Calculated properties

Compound, Case, Functional, Result
P21/c monoclinic phase of HfO2 with Mg dopants on 6.25% of cation sites and W co-dopants on 6.25%, "cell and ions relaxed to zero stress, single Hf28Mg2W2O64 SQS cell", r2SCAN+rVV10, ECN of Mg 5.6; mean interatomic distance from Mg to its bonded neighbors 2.107 angstrom; ECN of Hf 6.6; mean interatomic distance from Hf to its bonded neighbors 2.120 angstrom; ECN of W 6.4; mean interatomic distance from W to its bonded neighbors 1.971 angstrom
polar orthorhombic (Pca21) Hf0.5Zr0.5O2 with Mg on 6.25% of the cation sites and Nb on 12.5% of the cation sites, "stress-free, one quasi-random Hf13Zr13Nb4Mg2O64 cell", r2SCAN+rVV10, ECN of Mg 6.2; mean interatomic distance from Mg to its bonded neighbors 2.146 angstrom; ECN of O 3.3; mean interatomic distance from O to its bonded neighbors 2.117 angstrom